When Cu₁₅Te₈ (space group P3m1) is calculated with GGA-PBEsol, the E_form is 0.0 eV/atom.
When BaSiP₂ (space group I4̄2d) is calculated with r2SCAN+rVV10, the E_form is -0.9 eV/atom.
We ran r²SCAN on Yb3PbO (space group Pm-3m) and found that its elongation of the Wulff polyhedron is 1, its flatness of the Wulff construction is 1, its Wulff-shape surface energy Σγ_hkl A_hkl/ΣA_hkl is 1.046 J m⁻², its formation energy at a particle size of 5 nm is -1.534 eV/atom and its sphericity of the Wulff shape is 0.98.
We ran r²SCAN on alpha-aluminium oxide (space group R3̄c) and found that its mass per unit volume is 3.99 g cm⁻³, its signed distance to the hull of all other phases (positive above) is -314 meV atom⁻¹ and its cohesive energy is 6.45 eV/atom. Experimentally, it has a density of 3.98 g/cm³ (ceramic, sintered) and a cohesive energy of 6.342 eV per atom (hexagonal, 0 K).
We ran r²SCAN on the CrPd₆Te₂(001) surface (space group I4̄m2) (remark: on (001), next to Pd) and found that its ΔE‡_diss from H₂S(g) (r²SCAN) is 0.44 eV, its dissociation barrier of adsorbed H₂S (r2SCAN) is 0.88 eV, its r²SCAN transition state energy for dissociative chemisorption of H₂S is 0.445 eV and its r2SCAN final-state (FS) energy of H₂S split into neighbouring adsorbates is 0.37 eV.
When La5AsS4 (space group I4/mmm) is calculated with r2SCAN+rVV10, the average volume per atom is 26 Å^3/atom.
We ran r2SCAN+rVV10 on CrAl31Bi16Sb16 (space group C2) and found that its modulus of rigidity is 25 GPa and its Young's modulus is 65 GPa.
We ran r²SCAN on the Cu₂HgSiTe₂S₂(100) surface (space group C2) (remark: may be polar) and found that its surface energy per unit area is 0.8 J m⁻².
When Er2Rh3Ge (space group R-3m) is calculated with r²SCAN (remark: 4f moments left out), the magnetic moment per atom is 0.0 μB/atom.
When Ta on Zr's site in monoclinic ZrO2 (space group P21/c) is calculated with the study of a defect in HSE06 (with r2SCAN's lattice and size correction), the donor ionisation energy E_C − E_D calculated with HSE06 is 0.69 eV and the HSE06-calculated depth ΔE of the deepest defect level from the closer of E_c and E_v is 0.69 eV.
We ran r²SCAN on the Mn₆AlGe(001) surface (space group C2/m) and found that its surface energy per unit area is 1.6 J m⁻².
We ran r²SCAN on the (111) surface of NiSi2 (space group Fm-3m) and found that its r2SCAN molecular adsorption energy of H₂O is -0.26 eV.
We ran r²SCAN on interstitial Ni in Pt13B2 (space group P-1) (remark: for that concentration alone, with the framework broken) and found that its binding energy of a single interstitial Ni atom is -2.01 eV.
When Y₂Si₃O₃N₄ (space group P2₁) is calculated with r²SCAN, the E_form is -2.4 eV/atom.
When the Pr₃P₂(0001) surface (space group R3̄m) is calculated with r2SCAN+D4, the surface energy per unit area is 0.6 J m⁻².
We ran r2SCANh on Bi₈OsSb₃S₁₆Br₄ (space group P1̄) and found that its theoretical VBM–CBM gap is 0.9 eV.
We ran r²SCAN on the (10-1) surface of Rb6AlSb3 (space group P21/m) (remark: on (10−1), C next to Rb, H to Rb and Sb) and found that its dissociation barrier of adsorbed CH₄ (r2SCAN) is 1.79 eV, its ΔE‡_diss from CH₄(g) (r²SCAN) is 1.693 eV and its r²SCAN transition state energy for dissociative chemisorption of CH₄ is 1.69 eV.
When AuSn₃Se₂ (space group I4/mmm) is calculated with r2SCAN+rVV10, the incompressibility is 64 GPa.
When RhBO₃ (space group R3̄c) is calculated with r²SCAN, the average volume per atom is 9 Å^3/atom.
We ran HSE on RbCaAs (space group P4/nmm) and found that its theoretical VBM–CBM gap is 2.0 eV.
We ran r2SCAN+rVV10 on BaCa₂Au₄ (space group Immm) and found that its incompressibility is 56 GPa.
We ran HSE06 with spin-orbit coupling where it matters, over all directions on NaTa₃O₈ (space group Ibam) (carriers: electrons) and found that its conduction-band effective mass is 1.17 m_0.
When the (01-15) surface of Li2BaMg2Ge2 (space group R-3m) is calculated with r2SCAN+rVV10, the surface energy per unit area is 0.8 J m⁻².
When Sc12Fe12B48F (space group P2/m) (no spin) is calculated with r²SCAN, the E_form is -0.6 eV/atom.
When ScMo₂O₆ (space group P4₂/mnm) (non-spin-polarized) is calculated with r²SCAN, the modulus of rigidity is 88.8 GPa and the Young's modulus is 237 GPa.
When Ca2Cu12Zn5 (space group R-3m) is calculated with r²SCAN, the incompressibility is 106 GPa.
We ran HSE on Ba7Sn(BO3)6 (space group R-3) and found that its theoretical smallest valence-to-conduction band separation at the same k-point is 5.50 eV.
We ran the study of a defect (r2SCAN+rVV10, against HSE06's band edges) on a cobalt atom occupying a magnesium lattice site in NiAs-type magnesium telluride and found that its ΔH_f of the defect at E_F = E_VBM + E_g/2 in its most favorable growth limit is 0.92 eV.
When Li₂ZnGeO₄ (lithium zinc germanate) (space group Pc) is calculated with HSE, the theoretical smallest valence-to-conduction band separation at the same k-point is 5.05 eV.
We ran r2SCAN+rVV10 on Zn₅Te₄Se (space group Imm2) and found that its hydrogenic donor ionization energy E_D is 16.2 meV, its effective Bohr radius of a hydrogenic donor is 43.4 Å and its ε_static (point-charge screening) is 10.3.
When Sc₅HfN₄ (space group C2/m) is calculated with r²SCAN, the E_form is -1.7 eV/atom.
We ran HSE on AgMg₂InSe₄ (space group Cm) and found that its theoretical smallest valence-to-conduction band separation at the same k-point is 1.16 eV.